Computed values

- MoNb4ScB12 (space group No. 191): DFT-r2SCAN magnetization M 0.00 μ_B/atom
- SrC3F (space group No. 164): DFT-r2SCAN magnetization M 0.00 μ_B/atom
- zirconium mononitride (space group No. 194): DFT-r2SCAN magnetization M 0.00 μ_B/atom
- Ni5Fe7 (space group No. 65): DFT-r2SCAN magnetization M 1.99 μ_B/atom
- Tl2Cd2ZnS4 (space group Ibam): r²SCAN+rVV10 magnetization M 0.00 μ_B/atom
- Os2Ir3 (space group R-3m): revTPSS magnetization M 0.00 μ_B/atom
- AgBa2O3 (space group No. 71): DFT-PBEsol magnetization M 0.00 μ_B/atom
- Al2GaCu3O6 (space group No. 164): DFT-r2SCAN magnetization M 0.00 μ_B/atom
- Be2NiCo (space group No. 225): DFT-PBEsol magnetization M 0.00 μ_B/atom
- Cd9Cs8Te15 (space group No. 8): r²SCAN+rVV10 magnetization M 0.00 μ_B/atom
- Ba4Pd3Cu3 (space group R3m): r²SCAN+rVV10 magnetization M 0.00 μ_B/atom
- BiAsO3 (space group No. 2): r²SCAN+D4 magnetization M 0.00 μ_B/atom
- Sr4Dy2NiAl2O11 (space group Immm): DFT-r2SCAN (remark: 4f moments left out) magnetization M 0.00 μ_B/atom
- Zr2Nb3MoB12 (space group P6/mmm): DFT-r2SCAN magnetization M 0.00 μ_B/atom
- Os5Zr4Sc (space group No. 12): DFT-r2SCAN magnetization M 0.00 μ_B/atom
- LiZr3C2ON (space group P4/mmm): DFT-r2SCAN magnetization M 0.00 μ_B/atom